trigonal MoNi2P2 (molybdenum nickel phosphide) in P-3m1; r²SCAN; ΔE_f -0.49 eV per atom
SnGe4Se4Te in R3m; r²SCAN+rVV10; ΔE_f -0.19 eV per atom
rhombohedral CdCN2 in R-3m; r²SCAN+SOC; ΔE_f 1.95 eV per atom
orthorhombic LuScInF7 (lutetium scandium indium fluoride) in Amm2; BEEF-vdW (remark: doubtful: it includes the strain energy of another functional's geometry); ΔE_f -3.64 eV per atom
cubic SiGe2P4 in Fd-3m; WC; ΔE_f 0.20 eV per atom
tetragonal In-Au-Sn compound InAuSn in I4/mmm; AM05; ΔE_f -0.08 eV per atom
spinel ZnGa2O4 in Fd-3m; MACE-MPA-0 (machine-learned potential); ΔE_f -1.94 eV per atom
trigonal Sr3As2 (strontium arsenide) in P-3m1; r²SCAN+D4 (remark: doubtful: it includes the strain energy of another functional's geometry); ΔE_f -1.31 eV per atom; vs observed: Sr3As2 (phase not stated): formation enthalpy = -147.3 kcal/mol (298 K)